Calculated properties

At the r²SCAN level, BaW2P2 (I4/mmm, #139) shows a reflectance at 450 nm of 47 %, a reflectance at 550 nm of 44 %, a reflectance at 633 nm of 43 % and a reflectance at 650 nm of 44 %.

According to r²SCAN, SrNi6Ge4 (P-6m2, #187) has a reflectance at 450 nm of 44 %, a reflectance at 550 nm of 53 %, a reflectance at 633 nm of 56 % and a reflectance at 650 nm of 56 %.

At the r²SCAN level, Sr3Zn4 (Immm, #71) shows a reflectance at 450 nm of 63 %, a reflectance at 550 nm of 66 %, a reflectance at 633 nm of 71 % and a reflectance at 650 nm of 71 %.

At the r²SCAN level, YRh4CuSn2 (R-3m, #166) shows a reflectance at 450 nm of 46 %, a reflectance at 550 nm of 50 %, a reflectance at 633 nm of 48 % and a reflectance at 650 nm of 48 %.